Simulation summary

| compound | symmetry | functional | reciprocal of the direction-averaged inverse hole effective mass [m0] |
|---|---|---|---|
| HgC2Se2 | Pc | DFT-PBEsol | 0.995 |